| compound | space group | method | result |
|---|---|---|---|
| NaBaZrBiO6 | F-43m, no. 216 | PBEsol | lattice constant a 8.316 Å; density 6.427 g/cm³; mean distance to the nearest neighbour 2.243 Å |
| TiFeO4 | C222, no. 21 | PBEsol | lattice constant a 5.217 Å; lattice constant b 9.495 Å; lattice constant c 5.217 Å; density 4.310 g/cm³; mean distance to the nearest neighbour 1.885 Å; shortest distance from Ti to its first shell of neighbours 1.908 Å |